Simulation summary

Q: What does r²SCAN give for interstitial H in Yb4ZrN4 (R-3m)?
A: The interstitial hydrogen binding energy is 0.98 eV, the volume change on inserting one H atom is -5.8 Å3 and the total magnetic moment of the cell with one extra H atom relative to the pristine cell is 0.02 μ_B.

Q: What does r2SCAN+rVV10 give for CuAsSe2 (Cmc21)?
A: The E_f is -0.13 eV per atom.
Experimentally, CuAsSe2 (phase not stated) has a formation enthalpy of -73.8 kJ/mol (298 K, EMF).

Q: What does r²SCAN give for the (22-1) surface of Ta2FeOsAl2 (C2/m)?
A: The electron work function is 4.37 eV.

Q: What does r²SCAN give for Ni5Sr10O19 (Immm)?
A: The E_f is -2.25 eV per atom.

Q: What does HSE06 give for Ga3MgGeP5 (I-42d)?
A: The calculated min. direct gap is 2.19 eV and the calculated E_g (with SOC) is 2.17 eV.

Q: What does r²SCAN give for LiNb6O12 (P1)?
A: The calculated density is 5.83 g/cm³, the decomposition energy (negative if stable) is 66 meV atom⁻¹, the cohesive energy is 6.60 eV per atom and the density of states at the Fermi level is 0.18 per eV per atom.

Q: What does r2SCAN+rVV10 give for Ga37As34 (P3m1)?
A: The calculated density is 5.27 g/cm³, the decomposition energy (negative if stable) is 68 meV atom⁻¹, the cohesive energy is 3.40 eV per atom and the density of states at the Fermi level is 0.12 per eV per atom.

Task: estimate the r²SCAN result for a V_{O}⁰ center in lithium molybdate (Fd-3m) (μ_O at the O-rich limit).
Answer: energy of formation 5.02 eV

Task: estimate the r²SCAN result for the wurtzite-kesterite copper zinc silicon sulfide(011) surface.
Answer: surface energy γ 0.40 J/m²

Task: estimate the r²SCAN result for Ni3Th4Ge (Pmm2).
Answer: E_f -0.47 eV per atom

Task: estimate the r²SCAN result for Ti2TaO6 (P42/mnm).
Answer: volume per atom 11.0 A^3/atom

Task: estimate the r²SCAN result for RuMg2 (P-62m).
Answer: E_f 0.11 eV per atom

Q: What does HSE06 give for Li7Zn4GaN6 (C222)?
A: The calculated energy gap is 2.42 eV.

Task: estimate the HSE06 result for Li2Mo3S4 (P-1).
Answer: calculated energy gap 2.10 eV

Task: estimate the r²SCAN result for Hf3Ni7 (P-1).
Answer: bulk modulus 189 GPa

Q: What does r2SCAN+D4 give for a neutral Se vacancy in rhombohedral GeSe (R3m) (Se-rich)?
A: The energy of formation is 1.98 eV.